| Compound | System | Theory | Remark | Result |
|---|---|---|---|---|
| amorphous oxide of In and Ga in the atomic ratio 1:2 | Ga atom (bonded to 4 O at 1.82 to 1.88 Å) (the higher in coupling of 2 such), defect-free, melt-quenched sample 5 | LAK on r2SCAN geometries | such values missed their lab check; a learned potential made the glass; the sign means little, as η is near 1 | quadrupole coupling C_Q of ⁷¹Ga -7.9 MHz |
| amorphous InGaZnO_x (In/Ga/Zn molar ratio 1/3/2) | Ga atom (neighbours O at 1.81, 1.83, 1.91 and 1.95 Å; nearest metal Zn at 2.96 Å; 3.86 Å from the defect) at interstitial H (charge +1; as a hydroxyl; nearest metals Ga at 2.3 Å, Ga at 2.4 Å, Zn at 2.5 Å, Zn at 2.9 Å and Ga at 3.1 Å) | HSE06 on r2SCAN geometries | such values missed their lab check; a learned potential made the glass; includes a lasting rearrangement of the glass; the sign means little, as η is near 1 | quadrupole coupling C_Q of ⁷¹Ga -21.9 MHz; field-gradient asymmetry η 0.95 |
| amorphous Ga-Zn oxide (Ga:Zn = 1:1) | Ga atom (bonded to 4 O; 2.62 Å from the defect) at interstitial H (charge -1; as a hydroxyl; nearest metals Zn at 2.4 Å, Zn at 2.5 Å, Ga at 2.6 Å, Ga at 2.7 Å and Zn at 2.7 Å) | LAK on r2SCAN geometries | such values missed their lab check; a learned potential made the glass; metals trap two of the electrons; includes a lasting rearrangement of the glass; the sign means little, as η is near 1 | quadrupole coupling C_Q of ⁷¹Ga -6.3 MHz |
| amorphous InGaZnO_x (In/Ga/Zn molar ratio 3/2/1) | Ga atom (bonded to 5 O; 3.20 Å from the defect) at an O vacancy holding one H (charge +1; as H on metal; the missing O was bonded to 1 In, 1 Ga and 2 Zn; nearest metals Ga at 1.9 Å, Zn at 2.3 Å, In at 2.5 Å, Zn at 2.6 Å and Ga at 3.2 Å) | LAK on r2SCAN geometries | such values missed their lab check; a learned potential made the glass; includes a lasting rearrangement of the glass | quadrupole coupling C_Q of ⁷¹Ga 17.4 MHz |
| amorphous Ga-Zn oxide (Ga:Zn = 2:1) | Ga atom (bonded to 5 O; 3.35 Å from the defect) at interstitial H (charge -1; as H on metal; nearest metals Ga at 1.6 Å, Zn at 1.8 Å, Ga at 3.0 Å, Ga at 3.1 Å and Ga at 3.2 Å) | LAK on r2SCAN geometries | such values missed their lab check; a learned potential made the glass; usually not the lowest form at this charge; includes a lasting rearrangement of the glass | quadrupole coupling C_Q of ⁷¹Ga -8.9 MHz |
| amorphous InGaZnO_x (In/Ga/Zn molar ratio 2/3/1) | Ga atom (bonded to 4 O; 3.87 Å from the defect) at interstitial H (charge -1; as H on metal; nearest metals In at 1.8 Å, Zn at 1.9 Å, Ga at 2.3 Å, In at 2.6 Å and In at 3.5 Å) | HSE06 on r2SCAN geometries | such values missed their lab check; a learned potential made the glass; usually not the lowest form at this charge; includes a lasting rearrangement of the glass | quadrupole coupling C_Q of ⁷¹Ga 17.0 MHz |
| amorphous oxide of In and Ga in the atomic ratio 1:5 | Ga atom (bonded to 4 O at 1.81 to 1.89 Å) (the higher in coupling of 2 such), defect-free, melt-quenched sample 4 | r2SCAN with semicore states | such values missed their lab check; a learned potential made the glass | quadrupole coupling C_Q of ⁷¹Ga 20.1 MHz |
| amorphous oxide of Ga and Zn in the atomic ratio 5:1 | Ga atom (bonded to 5 O at 1.82 to 2.31 Å), defect-free, melt-quenched sample 4 | r2SCAN with semicore states | such values missed their lab check; a learned potential made the glass | quadrupole coupling C_Q of ⁷¹Ga 25.1 MHz |
| amorphous Ga2O3 | Ga atom (bonded to 5 O; to 6 O without the defect; 2.29 Å from the defect) at an O vacancy with one H 2.6 Å away (charge -1; as H on metal; the missing O was bonded to 4 Ga; the metals nearest to the vacant site are Ga at 1.5 Å, Ga at 1.8 Å, Ga at 2.3 Å, Ga at 2.3 Å and Ga at 3.3 Å) | LAK on r2SCAN geometries | such values missed their lab check; a learned potential made the glass; metals trap two of the electrons | quadrupole coupling C_Q of ⁷¹Ga -18.7 MHz |
| amorphous oxide of In and Ga in the atomic ratio 1:1 | Ga atom (bonded to 4 O; 2.63 Å from the defect) at an O vacancy with one H 3.2 Å away (charge -1; as H on metal; the missing O was bonded to 1 In and 2 Ga; the metals nearest to the vacant site are In at 1.7 Å, Ga at 1.7 Å, Ga at 2.2 Å, Ga at 2.6 Å and Ga at 3.5 Å) | LAK on r2SCAN geometries | such values missed their lab check; a learned potential made the glass; metals trap two of the electrons, and in HSE06 such forms are almost never as stable as charge +1; includes a lasting rearrangement of the glass | quadrupole coupling C_Q of ⁷¹Ga -15.1 MHz |
| a-InGaZnO$_4$ (cooling rate 270 K/ps) | Ga atom (bonded to 4 O; 3.41 Å from the defect) at interstitial H (charge +1; as a hydroxyl; nearest metals Zn at 2.6 Å, In at 2.6 Å, In at 2.7 Å, Zn at 2.9 Å and Ga at 3.2 Å) | LAK on r2SCAN geometries | such values missed their lab check; a learned potential made the glass; includes a lasting rearrangement of the glass | quadrupole coupling C_Q of ⁷¹Ga 12.0 MHz |
| amorphous InGaZnO_x (In/Ga/Zn molar ratio 1/2/1) | Ga atom (bonded to 4 O at 1.81 to 1.93 Å), defect-free, melt-quenched sample 7 | LAK on r2SCAN geometries | such values missed their lab check; a learned potential made the glass | quadrupole coupling C_Q of ⁷¹Ga 19.1 MHz |
| amorphous In-Ga-Zn oxide (In:Ga:Zn = 4:1:1) | Ga atom (bonded to 5 O; 3.15 Å from the defect) at an O vacancy with one H 2.9 Å away (charge -1; as H on metal; the missing O was bonded to 3 In and 1 Zn; the metals nearest to the vacant site are In at 1.9 Å, In at 2.1 Å, Zn at 2.2 Å, In at 2.2 Å and In at 3.6 Å) | DFT (r2SCAN) | such values missed their lab check; a learned potential made the glass; it may ionize in a larger cell; metals trap two of the electrons, and in HSE06 such forms are almost never as stable as charge +1 | quadrupole coupling C_Q of ⁷¹Ga -17.9 MHz; field-gradient asymmetry η 0.88 |
| amorphous InGaZnO_x (In/Ga/Zn molar ratio 2/1/2) | Ga atom (bonded to 5 O; to 4 O without the defect; 3.13 Å from the defect) at interstitial H (charge +1; as a hydroxyl; nearest metals Zn at 2.4 Å, Zn at 2.5 Å, Zn at 2.5 Å, In at 2.6 Å and In at 3.0 Å) | HSE06 on r2SCAN geometries | such values missed their lab check; a learned potential made the glass; includes a lasting rearrangement of the glass | quadrupole coupling C_Q of ⁷¹Ga -23.0 MHz |
| amorphous InGaZnO_x (In/Ga/Zn molar ratio 1/4/1) | Ga atom (bonded to 5 O at 1.82 to 2.09 Å), defect-free, melt-quenched sample 4 | r2SCAN with semicore states | such values missed their lab check; a learned potential made the glass | quadrupole coupling C_Q of ⁷¹Ga 20.4 MHz |
| amorphous In-Ga oxide (In:Ga = 2:1) | Ga atom (bonded to 4 O; 2.65 Å from the defect) at interstitial H (charge -1; as H on metal; nearest metals In at 1.7 Å, Ga at 2.6 Å, In at 2.8 Å, In at 3.0 Å and In at 3.4 Å) | DFT (r2SCAN) | such values missed their lab check; a learned potential made the glass; usually not the lowest form at this charge; includes a lasting rearrangement of the glass | quadrupole coupling C_Q of ⁷¹Ga 13.0 MHz; field-gradient asymmetry η 0.57 |
| amorphous InGaZnO_x (In/Ga/Zn molar ratio 1/3/6) | Ga atom (neighbours O at 1.80, 1.80 and 1.83 Å; H at 1.69 Å; nearest metal Ga at 3.04 Å; 1.69 Å from the defect) at an O vacancy holding two H (charge +2; as one H on metal and a hydroxyl; the missing O was bonded to 2 Ga and 1 Zn; nearest metals Ga at 1.8 Å, Ga at 1.9 Å, Zn at 2.6 Å, Zn at 3.2 Å and Ga at 3.4 Å) | LAK on r2SCAN geometries | such values missed their lab check; a learned potential made the glass | quadrupole coupling C_Q of ⁷¹Ga 16.8 MHz; field-gradient asymmetry η 0.32 |